When OCCHCO* dissociation into CHCO* and CO* on Ru(10-11) is calculated with harmonic transition-state theory on rev-vdW-DF2 (remark: this method missed its lab check on barriers), the log10 kf(200 °C) in s⁻¹ is 4.2, the log10 kf(300 °C) in s⁻¹ is 6.0, the log10 kf(400 °C) in s⁻¹ is 7.2 and the log10 of the reverse reaction rate per site in s⁻¹ at unit coverages and 300 °C is 0.8. We ran harmonic transition-state theory on optB88-vdW//rev-vdW-DF2 on the loss of one H atom from adsorbed CH3NH to the Al/Sc-terminated Al3Sc(111) surface, leaving CH2NH* and H* (remark: the same calculation in rev-vdW-DF2 missed its lab check on barriers) and found that its log10 kf(200 °C) in s⁻¹ is 4.1, its log10 kf(300 °C) in s⁻¹ is 5.6, its log10 kf(400 °C) in s⁻¹ is 6.6 and its log10 of the reverse reaction rate per site in s⁻¹ at unit coverages and 300 °C is 3.9. When the dissociation of adsorbed HCN into adsorbed CH and N on Rh(111) is calculated with harmonic transition-state theory on r2SCAN+rVV10//rev-vdW-DF2 (remark: the same calculation in rev-vdW-DF2 missed its lab check on barriers; the slab's lower magnetic state isn't used), the log10 kf(200 °C) in s⁻¹ is 4.0, the log10 kf(300 °C) in s⁻¹ is 5.5, the log10 kf(400 °C) in s⁻¹ is 6.6, the log10 of the reverse reaction rate per site in s⁻¹ at unit coverages and 300 °C is -1.8 and the log10 γ at 300 °C, γ = reaction probability per gas-surface collision is 0.0. We ran harmonic transition-state theory on optB88-vdW//rev-vdW-DF2 on decomposition of surface-bound cyclo[CH(SiI)CHCHCHCH] to surface cyclopentadienyl and surface SiI on TaSi2(10-12) terminated by Si (remark: the same calculation in rev-vdW-DF2 missed its lab check on barriers; only an estimate, as no saddle converged) and found that its log10 kf(200 °C) in s⁻¹ is 7.3, its log10 kf(300 °C) in s⁻¹ is 8.5, its log10 kf(400 °C) in s⁻¹ is 9.4 and its log10 of the reverse reaction rate per site in s⁻¹ at unit coverages and 300 °C is 6.9. We ran harmonic transition-state theory on optB88-vdW//rev-vdW-DF2 on CH3NH2_ads → CH3NH_ads + H_ads on silicon-terminated NiSi2(111) (remark: the same calculation in rev-vdW-DF2 missed its lab check on barriers) and found that its log10 kf(200 °C) in s⁻¹ is 4.6, its log10 kf(300 °C) in s⁻¹ is 6.0, its log10 kf(400 °C) in s⁻¹ is 7.0, its log10 of the reverse reaction rate per site in s⁻¹ at unit coverages and 300 °C is 2.0 and its log10 γ at 300 °C, γ = reaction probability per gas-surface collision is -1.8. When CH3C(O)2CHC(CH3)O* dissociation into CH3C(CH)O* and CH3C(O)O* on Mo(321) is calculated with harmonic transition-state theory on r2SCAN+rVV10//rev-vdW-DF2 (remark: the same calculation in rev-vdW-DF2 missed its lab check on barriers), the log10 kf(200 °C) in s⁻¹ is 8.8, the log10 kf(300 °C) in s⁻¹ is 9.6, the log10 kf(400 °C) in s⁻¹ is 10.1 and the log10 of the reverse reaction rate per site in s⁻¹ at unit coverages and 300 °C is 2.3. We ran harmonic transition-state theory on RPBE//rev-vdW-DF2 on the dissociation of adsorbed CH3C(O)CC(CH)O into adsorbed CH2C(O)CC(CH)O and H on Ir(211) and found that its log10 kf(200 °C) in s⁻¹ is 3.8, its log10 kf(300 °C) in s⁻¹ is 5.3, its log10 kf(400 °C) in s⁻¹ is 6.3 and its log10 of the reverse reaction rate per site in s⁻¹ at unit coverages and 300 °C is 1.4. When the loss of one Cl atom from adsorbed SiCl2I2 to the Ni/Si-terminated NiSi(111) surface, leaving SiClI2* and Cl* is calculated with harmonic transition-state theory on rev-vdW-DF2 (remark: this method missed its lab check on barriers; a lower path, on which other bonds change too, may exist; only an estimate, as no saddle converged), the log10 kf(200 °C) in s⁻¹ is 7.5, the log10 kf(300 °C) in s⁻¹ is 8.3, the log10 kf(400 °C) in s⁻¹ is 8.9, the log10 of the reverse reaction rate per site in s⁻¹ at unit coverages and 300 °C is -7.0 and the log10 γ at 300 °C, γ = reaction probability per gas-surface collision is -3.4. We ran harmonic transition-state theory on RPBE//rev-vdW-DF2 on the reaction Ru(acac)2(CO)2* → Ru(CH3C(O)CC(CH3)O)(acac)(CO)2* + H* on Al-terminated RuAl(100) (acac: acetylacetonate) and found that its log10 kf(200 °C) in s⁻¹ is 4.6, its log10 kf(300 °C) in s⁻¹ is 6.2, its log10 kf(400 °C) in s⁻¹ is 7.3 and its log10 γ at 300 °C, γ = reaction probability per gas-surface collision is -2.4. We ran harmonic transition-state theory on optB88-vdW//rev-vdW-DF2 on HBr* dissociation to Br* + H* over the Si-terminated C54-TiSi2(111) slab (remark: the same calculation in rev-vdW-DF2 missed its lab check on barriers; the saddle is mainly another motion than the bond's breaking) and found that its log10 kf(200 °C) in s⁻¹ is 12.1, its log10 kf(300 °C) in s⁻¹ is 12.1, its log10 kf(400 °C) in s⁻¹ is 12.1, its log10 of the reverse reaction rate per site in s⁻¹ at unit coverages and 300 °C is 2.9 and its log10 γ at 300 °C, γ = reaction probability per gas-surface collision is -0.2. When the surface step Al(CH3)3* + IrF6* → Al(CH3)3F* + IrF5* on the Al/Ir-terminated (110) face of IrAl is calculated with harmonic transition-state theory on RPBE//rev-vdW-DF2 (remark: a bond is so stretched that an adsorbate may be little more than its pieces; the surface itself rearranges; the barrier may be far too high, as the path may not begin at the reactant's lowest pose; only an estimate, as no saddle converged), the base-10 logarithm of the per-site forward rate constant in s⁻¹ at 200 °C and unit coverages is 3.2, the base-10 logarithm of the per-site forward rate constant in s⁻¹ at 300 °C and unit coverages is 4.6 and the base-10 logarithm of the per-site forward rate constant in s⁻¹ at 400 °C and unit coverages is 5.6. When the reaction WF5* + AlH3F* → WHF5* + AlH2F* on W(110) is calculated with harmonic transition-state theory on rev-vdW-DF2 (remark: this method missed its lab check on barriers; only an estimate, as no saddle converged; further bonds break past the saddle), the base-10 logarithm of the per-site forward rate constant in s⁻¹ at 200 °C and unit coverages is 2.5, the base-10 logarithm of the per-site forward rate constant in s⁻¹ at 300 °C and unit coverages is 4.4, the base-10 logarithm of the per-site forward rate constant in s⁻¹ at 400 °C and unit coverages is 5.7 and the log10 of the reverse reaction rate per site in s⁻¹ at unit coverages and 300 °C is 13.1.